Simulation summary

Formula; Symmetry; Method; Remark; Excess enthalpy over a mechanical mixture of P-3m1 Ba3Zr2PbO9 and P-3m1 Ba3Sn2PbO9 [meV atom⁻¹]
Ba3ZrSnPbO9; No. 156; r²SCAN; doubtful: the cell and its end members may not have kept one structure; -11.09